Calculated properties

At the HSE06-D3(BJ)//r2SCAN+rVV10 with a ωB97M-V cluster correction level, the etch step (*Ge)(*GeH)2Ge(OH) + H2O(g) + H2O(g) → (*Ge)(*GeH)Ge(OH)2 + *GeH2 + H2O(g) (H2O breaking the Ge-Ge chain bond, with a second H2O as the proton's relay) on H/Ge(110) at a coverage of one H on every top-layer Ge atom (cell area 1.36 nm²) (remark: r2SCAN+rVV10 missed its lab check on barriers; a lower path may exist) shows an activation energy Ea with respect to the adsorbed reactant state of 2.58 eV, a ΔE‡ measured from the separated reactants of 1.79 eV and a backward activation energy Ea,b (adsorbed products as reference) of 1.19 eV. According to HSE06-D3(BJ)//r2SCAN+rVV10 with a ωB97M-V cluster correction, the reaction O-H* + SiMe(OMe)3 + MeNH2 → O-SiMe(OMe)2* + MeOH + MeNH2 (first ligand exchange) on α-cristobalite SiO2(101) with a single-silanol surface concentration of 4.9 × 10¹⁴ cm⁻² (cell area 1.63 nm²) (remark: r2SCAN+rVV10 missed its lab check on barriers) has a reaction barrier with respect to the adsorbed initial state of 0.76 eV, an E(TS) − E(separated reactants) of -1.15 eV, a reverse energy barrier from the product state before desorption of 0.60 eV and an overall Ea (max. rise from any state to a later state, incl. desorption) of 1.25 eV.